BiTa5N4 [P-6m2] / DFT-r2SCAN / formation enthalpy -0.77 eV per atom
BeAuF7 (beryllium gold fluoride) [P3, trigonal] / r²SCAN+rVV10 / sliding energy barrier 0.85 meV/Å^2 / energy barrier for interlayer sliding at the more resistant gap if two exist 0.85 meV/Å^2
GaAl2N3 (gallium aluminum nitride) [Cmc21, orthorhombic] / r²SCAN+rVV10 / formation enthalpy -1.35 eV per atom
K7LaIrTa7O24 [P1] / DFT-r2SCAN / mass per unit volume 7.37 g/cm^3 / decomposition energy (negative if stable) 3 meV/atom / E_coh per atom 6.37 eV per atom